1. CdNi2Co in P4/mmm: DFT-PBEsol crystal density 9.591 g cm⁻³, mean NN distance 2.479 angstrom, a-axis length 2.687 angstrom, unit cell dimension c 6.925 angstrom, Cd-site bond length averaged over the 12 nearest neighbours 2.725 angstrom
2. Cu3FeZr4 in Pmmm: DFT-PBEsol crystal density 7.720 g cm⁻³, mean NN distance 2.722 angstrom, a-axis length 3.159 angstrom, b-axis lattice constant 4.579 angstrom, unit cell dimension c 9.093 angstrom, average Zr-site bond length (first coordination sphere) 2.923 angstrom
3. Bi5SnBa2 in I4mm: DFT-PBEsol crystal density 9.139 g cm⁻³, mean NN distance 3.328 angstrom, a-axis length 7.111 angstrom, unit cell dimension c 10.34 angstrom, Sn-site bond length averaged over the 4 nearest neighbours 3.191 angstrom
4. Cd7MgS6Se2 in P3m1: hybrid DFT (HSE06) crystal density 4.628 g cm⁻³, mean NN distance 2.552 angstrom, a-axis length 4.200 angstrom, unit cell dimension c 27.28 angstrom, Mg-site bond length averaged over the 4 nearest neighbours 2.535 angstrom
5. CuSrO6I in P-31m: DFT (r2SCAN) crystal density 4.840 g cm⁻³, mean NN distance 2.039 angstrom, a-axis length 5.334 angstrom, unit cell dimension c 10.41 angstrom
6. Li2MgSiS4 in I-42m: DFT-PBEsol crystal density 2.048 g cm⁻³, mean NN distance 2.242 angstrom, a-axis length 5.373 angstrom, unit cell dimension c 10.92 angstrom, Li-site bond length averaged over the 4 nearest neighbours 2.388 angstrom
7. Si in Cmcm: r2SCAN+rVV10 crystal density 2.943 g cm⁻³, mean NN distance 2.520 angstrom, a-axis length 3.496 angstrom, b-axis lattice constant 3.636 angstrom, unit cell dimension c 4.987 angstrom, shortest distance between silicon and a neighbouring atom 2.520 angstrom [experiment: Si (cubic, Fd-3m): density = 2.33 g/cm³ (298 K)]
8. Ga3Cu2Mg2 in C2/m: DFT (r2SCAN) crystal density 5.693 g cm⁻³, mean NN distance 2.510 angstrom, a-axis length 9.440 angstrom, b-axis lattice constant 4.031 angstrom, unit cell dimension c 6.566 angstrom, lattice parameter β (conventional cell) 116.0 degrees
9. Mg3STe2 in Imm2: DFT-PBEsol crystal density 3.405 g cm⁻³, mean NN distance 2.567 angstrom, a-axis length 4.365 angstrom, b-axis lattice constant 13.15 angstrom, unit cell dimension c 6.122 angstrom, Mg-site bond length averaged over the 4 nearest neighbours 2.677 angstrom
10. CuAlW in I4mm: DFT (r2SCAN) crystal density 10.88 g cm⁻³, mean NN distance 2.626 angstrom, a-axis length 2.700 angstrom, unit cell dimension c 11.49 angstrom, Al-site bond length averaged over the 14 nearest neighbours 2.846 angstrom
11. layered perovskite MoSr2O4 in I4/mmm: DFT (r2SCAN) crystal density 5.652 g cm⁻³, mean NN distance 2.135 angstrom, a-axis length 3.899 angstrom, unit cell dimension c 12.96 angstrom, Mo-site bond length averaged over the 6 nearest neighbours 2.004 angstrom [experiment: a = 3.92, c = 12.84 Å (K2MgF4 type)]
12. Re3TaS5Te3 in Pm: r2SCAN+D3(BJ) crystal density 8.572 g cm⁻³, mean NN distance 2.466 angstrom, a-axis length 5.770 angstrom, b-axis lattice constant 3.236 angstrom, unit cell dimension c 13.34 angstrom, lattice parameter β (conventional cell) 93.68 degrees
13. Zn3Be3Se4Te2 in P3m1: DFT (r2SCAN) crystal density 5.020 g cm⁻³, mean NN distance 2.377 angstrom, a-axis length 3.946 angstrom, unit cell dimension c 19.48 angstrom, Be-site bond length averaged over the 4 nearest neighbours 2.370 angstrom
14. GaNi3Ir4 in I4/mmm: DFT-PBEsol crystal density 16.57 g cm⁻³, mean NN distance 2.566 angstrom, a-axis length 3.793 angstrom, unit cell dimension c 14.13 angstrom, Ir-site bond length averaged over the 12 nearest neighbours 2.622 angstrom
15. ReB3 in R-3m: DFT (r2SCAN) crystal density 9.973 g cm⁻³, mean NN distance 1.834 angstrom, a-axis length 5.176 angstrom, unit cell dimension c 9.414 angstrom, Re-site bond length averaged over the 12 nearest neighbours 2.332 angstrom
16. In2Pd3 in P-3m1: DFT-PBEsol crystal density 9.862 g cm⁻³, mean NN distance 2.696 angstrom, a-axis length 4.429 angstrom, unit cell dimension c 5.442 angstrom, average Pd-site bond length (first coordination sphere) 2.814 angstrom